BaYb2Mo4O16 (C2/c) by r²SCAN => sizes of spin moments (with spin-orbit coupling, Yb) 0.87 μB, net spin moment (with spin-orbit coupling) 1.83 μB per formula unit
Na$_2$UZr$_2$S$_6$ (C2/m, monoclinic) by r²SCAN => sizes of spin moments (with spin-orbit coupling, U) 2.13 μB, sizes of spin moments (with spin-orbit coupling, Zr) 0.26 μB, net spin moment (with spin-orbit coupling) 3.57 μB per formula unit